With HSE06-D3(BJ)//r2SCAN+rVV10 with a ωB97M-V cluster correction, we obtain for the etch step (*Si)3SiH + NF2(g) → (*Si)3Si• + NHF2(g) (NF2• taking H) on H-Si(111) surface with each top Si atom singly terminated (1.15 nm² slab model) (remark: not checked against measurements) a reactant adsorption energy (negative if bound) of -0.10 eV, a reaction energy ΔEr (free reactants → free products) of 0.15 eV, a reaction energy ΔEr (free reactants to adsorbed products, desorption excluded) of -0.01 eV and an energy required to desorb the volatile reaction product of 0.16 eV.

With r²SCAN, we obtain for an O atom (bonded to 4 In; 3.02 Å from the defect) at interstitial H (charge -1; as H on metal; nearest metals In at 1.9 Å, In at 2.8 Å, In at 2.8 Å, In at 3.1 Å and In at 3.5 Å) in non-crystalline In2O3 (remark: such values missed their lab check; a learned potential made the glass; usually not the lowest form at this charge; the sign means little, as η is near 1) an oxygen-17 quadrupolar coupling C_Q of 2.04 MHz and an EFG tensor asymmetry of 0.96.

Calculations on a Zn atom (bonded to 4 O; 3.94 Å from the defect) at an O vacancy holding two H (charge 0; as two H on metals; the missing O was bonded to 2 In and 1 Zn; nearest metals Zn at 1.8 Å, In at 1.9 Å, In at 2.4 Å, In at 3.1 Å and Zn at 3.6 Å) in amorphous ternary oxide containing indium and zinc in a mole ratio of 1 to 2 with r²SCAN (remark: not checked against measurements; a learned potential made the glass; with the core hole its sign may differ) yield an initial-state Zn 1s core-level shift (CLS) from the mean Zn binding energy in the defect-free film of -0.09 eV and a ΔEB(Zn 1s, initial state) with respect to the same site in the defect-free cell of 0.11 eV.

With rev-vdW-DF2, we obtain for an adsorbed H atom on Al/Rh-terminated RhAl(110) in the presence of preadsorbed Rh (15.8 atoms nm⁻²) (lateral cell area: 1.01 nm²) a minimum bond length from adsorbed-species hydrogen to surface rhodium of 1.81 angstrom.

Calculations on a Zn atom (bonded to 4 O; 3.30 Å from the defect) at interstitial H (charge -1; as H on metal; nearest metals Zn at 1.7 Å, In at 1.9 Å, In at 2.7 Å, In at 3.1 Å and In at 3.2 Å) in amorphous ternary oxide containing indium and zinc in a mole ratio of 2 to 1 with LAK on r2SCAN geometries (remark: such values missed their lab check; a learned potential made the glass; usually not the lowest form at this charge; the sign means little, as η is near 1) yield a ⁶⁷Zn NMR quadrupolar coupling parameter C_Q of -20.6 MHz.

Calculations on the reaction MoHCp(CO)3* → MoH(cyclo[CCHCHCHCH])(CO)3* + H* on Mo(110) precovered with 9.1 CO per nm² (lateral cell area: 1.75 nm²) with RPBE//rev-vdW-DF2 (remark: the barrier may be too high, as the path starts above the reactants' lowest state; a lower path, on which other bonds change too, may exist; it binds differently on the clean surface) yield a difference in gas-referenced transition-state energy between the covered and clean surfaces (covered − clean) of 3.47 eV.

Calculations on a Si dangling bond (backed by two O and one Si) with added S near the interface of SiO2 on Si(001) (model 2) (0.9 Å into the a-SiO2 from interface 1) with HSE06 (remark: one site in one model; the defect moves or rebonds away from this site; the site was built around H, so may be tight; a lower structure may be missing; the passivant also bonds to other atoms; includes a wider rearrangement of the stack; not checked against measurements) yield an energy gained on binding a free sulfur atom when the Fermi level lies at silicon mid-gap of 2.85 eV and an energy required to remove S as a free atom with EF at the bottom of the Si conduction band of 3.97 eV.

Calculations on an O atom (bonded to 1 In and 2 Ga; 2.99 Å from the defect) at interstitial H (charge -1; as H on metal; nearest metals Ga at 1.6 Å, Ga at 1.9 Å, Zn at 3.1 Å, In at 3.1 Å and Ga at 3.4 Å) in amorphous In-Ga-Zn-O (In:Ga:Zn = 2:1:2) with LAK on r2SCAN geometries (remark: such values missed their lab check; a learned potential made the glass; usually not the lowest form at this charge; includes a lasting rearrangement of the glass) yield an oxygen-17 quadrupolar coupling C_Q of 4.44 MHz.

Calculations on one Se atom on free-standing monolayer 1H-WS2 with two S vacancies, one in each face and as close as they can be with transition-state theory on rev-vdW-DF2 on r2SCAN+rVV10 geometries (remark: not checked against measurements; bonds of the sheet break open; assumes that the spin changes freely; rough, by a factor of ten or more; no tunnelling) yield a decadic logarithm of the rate coefficient in s⁻¹ for surmounting the through-sheet barrier from the landing site at 25 °C of -64.0 and a decadic logarithm of the rate coefficient in s⁻¹ for surmounting the through-sheet barrier from the landing site at 400 °C of -21.4.

Calculations on the gas-phase dissociative electron attachment e⁻ + GaCpCl2 → GaCpCl⁻ (rearranged) + Cl with CCSD(T)//ωB97X-D3(BJ) (remark: not checked against measurements) yield a thermochemical threshold Eth(0 K) of 1.27 eV.

Calculations on an ordered monolayer of the thiol C7H8S (R-SH → RS* + H*, R = benzyl, H* on a surface anion) on clean α-Al2O3(0001) surface (grafting density 3.41 molecules/nm², 2 per simulation cell) with rev-vdW-DF2 (remark: this kind of calculation missed its lab check; such tilts were far too large) yield an average tail tilt angle from the surface normal of 49 degrees.

Calculations on C2H2* → CHC* + H* on Co/Si-terminated CoSi2(110) with rev-vdW-DF2 yield a C-H bond length in the transition state (breaking bond) of 1.60 angstrom, a magnitude of the imaginary vibrational wavenumber at the saddle point, slab kept rigid of 1269 cm-1, a net Bader charge of the adsorbate at the transition state of -1.60 e and a zero-point energy correction to the forward activation energy of -0.22 eV.

Calculations on F2 adsorbed on bare TiN(111), ending in Ti (coverage 1.08 per nm², reacted: split into 2 × F (on Ti), 1 F-F bond opened) with vdW-DF2 (remark: the same calculation in r2SCAN+rVV10 missed its lab check; the program warned about an electronic state) yield an adsorption energy of the reacted state relative to the gas-phase molecule (negative if exothermic) of -11.15 eV.

With rev-vdW-DF2, we obtain for CH2CHCH2* → CH2CHCH* + H* on Si-terminated RhSi(011) (MnP type, b < a < c) with 6.3 Cl nm⁻² preadsorbed (lateral cell area: 1.58 nm²) (remark: the barrier may be too low, as DFT didn't follow the whole path) a C-H bond length in the transition state (breaking bond) of 1.71 angstrom, a magnitude of the imaginary vibrational wavenumber at the saddle point, slab kept rigid of 432 cm-1, a net Bader charge of the adsorbate at the transition state of -0.58 e and a zero-point energy correction to the forward activation energy of -0.21 eV.

Calculations on Mn in an interstitial position in zinc-blende SiGe (an ordered alloy, charge +1, spin 2, about C3v symmetry, nucleus: Si with 4 Ge at 2.39 to 2.46 Å and 1 Mn at 2.52 Å, 2.52 Å from the atom with the most spin, mean of 3 alike) with DD-PBE0 on HSE06 geometries (remark: the isotropic part lacks core polarization) yield a ²⁹Si Fermi contact term of 5.14 MHz and a ²⁹Si dipolar hyperfine coupling T (A∥ = a_iso + 2T) of 1.06 MHz.

Calculations on H2O2(ads) on bare β-phase Si3N4(0001) (coverage 0.67 per nm², reacted: split into 2 × OH (on Si), 1 O-O bond opened) with r2SCAN+rVV10 (remark: not checked against measurements; the surface is metastable, as it has a lower form; other products may be lower) yield an adsorption energy of the reacted state relative to the gas-phase molecule (negative if exothermic) of -6.72 eV.

Calculations on the band of the Hf-O stretch of O bonded to three Hf (mixed with the antisymmetric Hf-O stretch of O bonded to three Hf; the lower in wavenumber of 2 such; one mode per cell) at the reacting site after the step O-H* + O-HfCl3* → (O)2HfCl2* + HCl (earlier: HfCl4 binds at O-H and loses Cl as HCl; one surface proton had also moved) on hydroxylated m-HfO2(001) (7.6 μ-OH per nm²) (A_cell = 1.1 nm²) with rev-vdW-DF2 (remark: such values missed their lab check in r2SCAN+rVV10; the product may have lower forms; less sure, as it couples to atoms that were held) yield a harmonic frequency of 399 cm-1.

Calculations on the reaction SiCl4 → SiCl3* + Cl* (dissociative adsorption) on bare wurtzite ZnO(10-10) (lateral cell size 1.34 nm²) with RPBE//r2SCAN+rVV10 (remark: not checked against measurements) yield a reactant adsorption energy (negative if bound) of 0.33 eV, a final-state energy referenced to the separated reactants of -1.16 eV and an E_product − E_separated reactants at the lowest-energy site found of -1.28 eV.

With transition-state theory on r2SCAN+rVV10, we obtain for the reaction Ca-O + NH3 → Ca-NH2 + H-O of one molecule with one Ca-O bond in glassy CaMgSi2O6 (single Ca–O bond (2.31 Å) chosen for low TS and product energies, attacked Ca with 6 O neighbours, leaving O with 1 Si and 2 Ca neighbours at angles of 108° and 132° to the bond) (remark: not checked against measurements; a learned potential made the glass; other bonds change too; the search is unsure in glasses with a metal; the attacked bond doesn't fully break; no tunnelling or back reaction) a log10(r/s⁻¹) for the per-bond rate r at 400 °C and an equilibrium gas pressure of 1 bar of -0.1 and a log10(r/s⁻¹) for the per-bond rate r at 900 °C and an equilibrium gas pressure of 1 bar of 2.1.

With CCSD(T)//ωB97X-D3(BJ), we obtain for the gas-phase dissociative ionization e⁻ + YPhCl2 → YPhCl + Cl⁺ + 2 e⁻ (remark: not checked against measurements) a thermochemical threshold Eth(0 K) of 18.25 eV.

Calculations on silicon nitride Si-N scission by OH⁻ with N(CH3)4⁺ (aqueous, cluster model Si(NH2)2F-N(SiH3)2) (1 M pre-complexed etchant, +3 explicit H2O, associative route) with LC-ωPBE-D3(BJ)/SMD//B3LYP-D4 (remark: this method missed its lab check; the change with temperature is unreliable; ωB97M-V's Si-N barriers are far below those from measured etch rates) yield a log10 of the per-bond transition state theory rate in s⁻¹ at 80 °C with 1 M preformed etchant complex of 4.1.

With r2SCAN+rVV10 on r2SCAN geometries, we obtain for an La atom inserted into amorphous MgAl2O4 (in charge state +3, EF = (E_VBM + E_CBM)/2, averaged over the most favourable site per cell) (remark: not checked against measurements; a learned potential made the glass) an insertion energy relative to bulk La of -3.53 eV and a solution energy relative to a free La atom of -7.75 eV.

With r2SCAN+rVV10, we obtain for SiMe3(NHSiMe3) adsorbed on chlorinated rutile TiO2(110), with 2.6 terminal Cl and 2.6 bridging Cl per nm² (adsorbed without dissociation, 0.87/nm²) (remark: not checked against measurements; depends on the slab's thickness) an E_ads (negative for stable adsorption) of -0.90 eV.

Calculations on Rh at the Cu/β-Si3N4 coincidence phase boundary, (111) plane of Cu against (0001) plane of β-Si3N4 (solute coverage 1 atom per 0.50 nm², 9:1 coincidence cell, 0° rotation, Si3N4 strained -0.3% and -0.3%) with r²SCAN (remark: not checked against measurements; an idealized interface, with no sites tried inside the Si3N4; the conductor would break within itself first; the fracture surfaces are metastable) yield a surface segregation energy E_seg^surf relative to substitution in bulk Cu, solute on the Cu fracture surface (negative if bound) of 0.07 eV.